r2SCAN+rVV10 predicts that the etch step (*O)(*Si)(*SiF)SiF + HF(g) → (*O)(*Si)SiF2 + *SiHF (HF breaking the Si-Si dimer bond; O inserted in one of its back bonds) on (2×1)-reconstructed Si(100) surface with each dimer atom capped by a single F (1.18 nm² cell) (remark: not checked against measurements) has a binding energy of the reactant to the surface (negative if bound) of -0.47 eV.
rev-vdW-DF2//r2SCAN+rVV10 gives the reaction O-Ga(NMe2)2* + NH3 → O-Ga(NH2)(NMe2)* + HNMe2 (co-reactant's ligand exchange; following O-H* + Ga(NMe2)3 → O-Ga(NMe2)2* + HNMe2; the grafted Ga is bonded to one O and one OH of the surface) on (101) face of α-cristobalite (SiO2) bearing 4.9 single silanols (≡Si–OH) per square nanometre (1.63 nm² cell) (remark: not checked against measurements; includes a rearrangement of the surface) an initial-state adsorption energy ΔE_ads (negative if energetically favourable) of -0.78 eV.